Computed values

rev-vdW-DF2 gives the band of the bend of SiH bonded to three Si (2 modes per cell) at the reacting site before the step BH3(g) + H* → BH2* + H2(g) (at a surface Ge atom next to Si) on hydrogen-terminated Si(001) 2×1 surface (2.4 nm² per periodic cell) (remark: not checked against measurements) an IR band intensity per simulation cell (electric field along the surface normal) of 0.2 km/mol.
GGA-PBEsol predicts that the band of the O-H stretch of hydrogen-bonded OH bonded to Si (2 modes per cell) at the reacting site before the step Hf-O-H* + SiCl4 → Hf-O-SiCl3* + HCl (earlier: HfCl4 binds at O-H and loses Cl as HCl, then H2O replaces the grafted group's Cl with OH, releasing HCl (three times)) on SiO$_2$(101) (α-cristobalite, 4.9 single silanols/nm²) (1.6 nm² per periodic cell) (remark: not checked against measurements) has an IR band intensity per simulation cell (electric field along the surface normal) of 530 km/mol.
rev-vdW-DF2 gives the band of the antisymmetric deformation of SiH3 bonded to Si (2 modes per cell) at the reacting site after the step Si2H6(g) → Si2H5* + H* (at two bonded surface atoms (bare Ge and bare Ge)) on otherwise H-covered Ge(110) (1.4 nm² cell) (remark: not checked against measurements; the product may have lower forms) an IR band intensity per simulation cell (electric field along the surface normal) of 48 km/mol.
r2SCAN+rVV10 gives the band of the C-H stretch of CH3 bonded to N (the 2nd highest in wavenumber of 3 such; one mode per cell) at the reacting site after the step Hf(NEtMe)4 → Hf(NEtMe)3* + NEtMe* on bare β-Si3N4(0001) (1.5 nm² cell) (remark: not checked against measurements; the product may have lower forms) an IR band intensity per simulation cell (electric field along the surface normal) of 6.2 km/mol.